| Crystal | Symmetry | Case | Method | Remark | Result |
|---|---|---|---|---|---|
| ZrO2/SiO2 on Si(001) | - | O atom (bonded to 2 Si at 1.64 to 1.67 Å with an angle of 141°; 3.4 Å from the defect's centre; 1.0 Å into the amorphous SiO2 from the Si/SiO2 interface at the channel's upper face) at a Si dangling bond (backed by three Si) (charge 0; spin moment 1 μB; 0.6 Å into the Si from the Si/SiO2 interface at the channel's upper face) in a stack | HSE | one small model of the interface | q<sub>IAO</sub>(O) in the ground state -0.90 e |
| the gas-phase ligand exchange BBr3 + Al(C2H5)3 → BBr2CH2CH3 + Al(C2H5)2Br | - | - | ωB97X-D3(BJ) | - | ΔS‡(298 K, 1 bar) relative to separated reactants on the singlet surface -191.3 J/(mol K); vibrational zero-point component of Δ‡H on the singlet PES referenced to the separated reactants 6.3 kJ mol⁻¹ |
| tin on the zinc site near the interface of a-Al<sub>2</sub>O<sub>3</sub> on a-InGaZn<sub>4</sub>O<sub>7</sub> | - | a-InGaZn<sub>4</sub>O<sub>7</sub> side, 3.7 Å from interface 2, site with 5 O nearest neighbors | HISS | one site in one model; shallow levels aren't counted | stable defect charge from VBM to CBM of amorphous InGaZn<sub>4</sub>O<sub>7</sub> 2 e |
| Ge<sub>4</sub>Se<sub>3</sub>S | P-1, #2 | point defect Mo<sub>i</sub>, alloy with ordered site occupancies | r²SCAN+rVV10 with HSE06 band edges | a lower state may be missing | no-phonon line energy for electron trapping by the defect in charge state +2 0.74 eV |
| (Nd, F) co-doped anatase TiO<sub>2</sub> (1 Nd_Ti + 1 F_O in 16 f.u.) | - | stress-free P1 structure, lowest-energy arrangement identified, parent anatase axes, a ≤ b | GGA-PBEsol | the same calculation in PBEsol on the r2SCAN+rVV10 structure missed its lab check | ion-clamped dielectric constant in the a direction 6.26; ε^∞_bb 6.45; optical dielectric constant along the c axis 5.93 |
| initially bare cubic TaN(100), after adsorbing 7.8 O per nm² | - | 0.77 nm² cell | RPBE//r²SCAN+rVV10 | a rebuilt layer, which a real surface needn't reach; r2SCAN+rVV10's magnetism here may be an artefact; the starting surface has a lower form | WF 4.06 eV |
| InF3(01-12) | - | reaction In* + F* + CH3SH(g) → In(SCH3)* + HF(g) at a top In atom (originally bonded to 6 F), 1.17 nm² cell | r²SCAN+rVV10 | not checked against measurements | ligand-uptake reaction energy -0.31 eV |
| zirconium disilicide | Cmcm, #63 | diffusion of interstitial vanadium, axis convention c < a < b | PBEsol on r²SCAN geometries | - | magnetic moment of V at the transition state 0 μ_B |
| indium phosphide | F-43m, #216 | P vacancy at the P core of the 90° Shockley partial, Burgers vector 1/6⟨112⟩, line along ⟨110⟩, glide plane (111), core structure: glide set, with the double-period reconstruction, one defect per 16.7 Å of line | r²SCAN | this method missed its lab check in Si; includes the potential of a charged line, which depends on the cell; a neighbour fills the vacancy at the core or in the bulk | defect–dislocation interaction energy at E<sub>F</sub> = E<sub>g</sub>/2 above the VBM, attraction counted as positive, charge -1 at the core and +1 in bulk 1.60 eV; binding energy to the dislocation in charge state -1 (positive = attractive) 2.08 eV |
| the aqueous cleavage of the W-O bond of WO2(OH)-OWO2OH (a cluster model of WO3) by acid hydrolysis with H3O⁺ | - | 4 further explicit waters, etchant at 1 mol/L, hydrolysis | LC-ωPBE-D3(BJ)/SMD//B3LYP-D4 | this method missed its lab check; includes the metal's uptake of water; the metal may hold too few waters; forms with a further bridge, which can be much lower, were left out | ΔG(separated reactants → reactant complex) at 25 °C -35.1 kJ mol⁻¹; G<sub>rel</sub> of the product complex (25 °C, reference: infinitely separated reactants) -9.9 kJ mol⁻¹ |
| GaAs(110) with 1 ML of OH on Ga and 1 ML of H on As (1 ML = one per top-layer atom of that element) | - | C atom (in C2H5Zn; bonded to 3 H and C) of the adsorbed product of the step O-H* + ZnEt2 → O-ZnEt* + C2H6, areal coverage of 0.74 per square nanometer | HSE06 ΔSCF on r²SCAN+rVV10 geometries | not checked against measurements; the surface is metastable, as it has a lower form; the product may have lower forms | ΔE<sub>B</sub>(C 1s) versus C bonded to 3 H and C in ZnEt2 vapour -1.12 eV |
| reaction Co(iPr-amd)2* + O* → Co(CH3CH(CH2)NC(CH3)NCH(CH3)CH3)(iPr-amd)* + OH* on Co(0001) | - | iPr-amd: N,N'-diisopropylacetamidinate | RPBE//rev-vdW-DF2 | - | E<sub>a</sub> relative to separately adsorbed reactants 1.31 eV |
| a-InGaZnO<sub>4</sub> | - | O atom (bonded to 2 In, 1 Ga and 1 Zn; 3.97 Å from the defect) at interstitial H (charge +1; as a hydroxyl; nearest metals Ga at 2.3 Å, In at 2.5 Å, Zn at 2.5 Å, In at 2.8 Å and In at 3.4 Å) | HSE06 on r²SCAN geometries | such values missed their lab check; a learned potential made the glass; includes a lasting rearrangement of the glass | NQCC C_Q for ¹⁷O 2.28 MHz |
| half-monolayer O on W(110), (2×1) structure with O in threefold-coordinated hollow sites | - | recoil ejection of W from the surface, kick along the outward normal to W, 10 W-W and 2 W-O bonds to the surface, 1.14 Å below the highest atom, 1.13 nm² cell at 0 K, one trajectory at 14.23 eV recoil | r²SCAN molecular dynamics | - | ΔPE at 139.83 fs 11.27 eV; ΔPE at 184.65 fs 11.87 eV; ΔPE at 244.14 fs 11.56 eV; ΔPE at 313.14 fs 11.86 eV |
| a single Co adatom on bare NiAl(110) | - | - | transition-state theory on rev-vdW-DF2 with r²SCAN+rVV10's prefactor | the same calculation in r2SCAN+rVV10 missed its lab check on barriers | hopping rate per path in the easiest direction at 25 °C 23000 s⁻¹; hopping rate per path in the easiest direction at 100 °C 990000 s⁻¹; hopping rate per path in the easiest direction at 250 °C 7.4e+07 s⁻¹; hopping rate per path in the easiest direction at 400 °C 8.1e+08 s⁻¹ |
| Si(110), with one H on each top Si atom | - | ordered monolayer of the alkene C14H28 (Si-H* + R-CH=CH2 → Si-CH2CH2R*, R = dodecyl) | rev-vdW-DF2 | not checked against measurements; a small difference, which magnifies errors | ΔE per added molecule (3.19 → 4.79 molecules/nm², ΔE < 0 favorable) -2.3 eV |
| YF<sub>3</sub>(010) | - | reaction Y(HCOO)2* + F* → Y vacancy + YF(HCOO)2(g) at a top Y atom (originally bonded to 8 F), lateral cell area of 1.66 nm² | ωB97M-V//r²SCAN+rVV10 | not checked against measurements | energy required for desorption of the etch product 6.48 eV |
| Al vacancy near the interface of Si<sub>3</sub>N<sub>4</sub> on polar Al<sub>0.25</sub>Ga<sub>0.75</sub>N surfaces | - | 1.4 Å deep in Al<sub>0.25</sub>Ga<sub>0.75</sub>N from interface 2, the N-polar (000-1) face of Al<sub>0.25</sub>Ga<sub>0.75</sub>N in contact with Si<sub>3</sub>N<sub>4</sub>, 4-fold N coordinated | HSE | one site in one model; a metastable level; includes a wider rearrangement of the stack; a broken-symmetry spin state; this method missed its lab check | defect level (0/-1) above E<sub>V</sub> of a-Si<sub>3</sub>N<sub>4</sub> 1.40 eV; E<sub>c</sub> − E(0/-1), amorphous Si<sub>3</sub>N<sub>4</sub> 3.05 eV |
| monolayer of MoS2, then modified (S replaced by 2 O: 11.5 per nm²) | - | recoil ejection of MoO4 from the surface, kick along the outward normal to the group MoO4 as a whole with ligands that it shared with its neighbours, which has 2 Mo-O and 3 O-Mo bonds to the surface and whose Mo lies 1.85 Å below the highest atom, 1.40 nm² cell at 0 K, one trajectory after a recoil of 24.06 eV, the departing fragment being the kicked atoms with any ligands that hung on them, less any that have broken away | r²SCAN molecular dynamics | - | rise of the departing fragment at a time of 9.73 fs 0.52 Å; rise of the departing fragment at a time of 20.14 fs 1.03 Å; rise of the departing fragment at a time of 30.7 fs 1.51 Å; rise of the departing fragment at a time of 42.78 fs 2.01 Å; rise of the departing fragment at a time of 57.12 fs 2.57 Å; rise of the departing fragment at a time of 69.76 fs 3.02 Å |
| a free-standing (100) film of 8 cation layers cut from rock salt (Fm-3m) ZnO | - | 2×2 cell, with 4 H2O taken up on each face per 36 Å² cell | r²SCAN+rVV10 | not checked against measurements | average bond length of surface H<sub>2</sub>O bonded to 1 metal atom 2.09 Å; average Bader charge of surface H<sub>2</sub>O bonded to 1 cation 0.00 e |
| rhombohedral perovskite lanthanum aluminate | - | (Sr<sub>La</sub> + Sr<sub>La</sub>) complex, most stable configuration of each charge state | HSE | rough, as the host's stress is far from linear; the pair may not be bound; depends on the cell's size; not checked against measurements | (0/-2) charge transition level above the VBM at -1.5% hydrostatic volume change 0.352 eV; (0/-2) charge transition level above the VBM at +1.5% hydrostatic volume change 0.438 eV; (0/-2) charge transition level above the VBM at -1% strain under uniaxial stress along [100], most favorable defect orientation 0.304 eV; (0/-2) charge transition level above the VBM at +1% strain under uniaxial stress along [100], most favorable defect orientation 0.382 eV |
| H2O adsorbed on Ru(10-15) precovered with 1.2 chd per nm² | - | 1.69 nm² cell, chd: 1,3-cyclohexadiene | rev-vdW-DF2 | this method missed its lab check on clean surfaces | energy of adsorption (negative = exothermic) -0.66 eV |
| BN | F-43m | Mn on B's site, charge -1, spin 5/2, about Td symmetry, nucleus: N with 3 B at 1.50 Å and 1 Mn at 1.86 Å, 1.86 Å from the atom with the most spin, mean of 4 alike | HSE | - | ¹⁴N Fermi contact hyperfine constant -0.63 MHz; ¹⁴N anisotropic hyperfine constant b (A∥ = a + 2b) 0.75 MHz; C<sub>Q</sub>(¹⁴N) -2.74 MHz; EFG asymmetry parameter η 0.00; Voronoi spin population of the atom 0.088 electrons; s-orbital spin population in the atom's PAW sphere -0.001 electrons |
| α-cristobalite SiO<sub>2</sub>(101) surface with 4.9 single silanol groups per nm² | - | band of the bend of OH bonded to Hf and Si (one mode per cell) at the reacting site before the step O-HfCl3* + H2 → O-HfHCl2* + HCl (earlier: HfCl4 binds at O-H and loses Cl as HCl), lateral cell size 1.6 nm² | GGA-PBEsol | such values missed their lab check in r2SCAN+rVV10 | ω<sub>harm</sub> 1152 cm-1 |